## Nb4Rh4As3P [Pm]
HSE06 results
calculated electronic band gap: 0.00 eV

## Hf4ZnGaN2 [P-6m2], +3% uniaxial strain along [11-20], other dimensions held
r2SCAN results
calculated electronic band gap: 0.00 eV

## CrCoPt2 [P4/mmm], +4.5% biaxial strain in the (001) plane, other dimensions held
HSE12s results
remark: doubtful: it relaxed to a cell whose proportions differ from the given one's by over 8%
calculated electronic band gap: 0.00 eV

## B4P3Bi [I-42m]
HSE06 results
calculated electronic band gap: 1.20 eV

## CdInBr3 [Pnma]
PBEsol results
calculated electronic band gap: 1.91 eV

## Hf2NbSe3Te3 [P3m1]
HSE06 results
calculated electronic band gap: 0.00 eV

## MgB2GeO6 [R-3]
HSE06 results
calculated electronic band gap: 6.67 eV

## TiCu4Cd [F-43m]
HSE06 results
calculated electronic band gap: 0.00 eV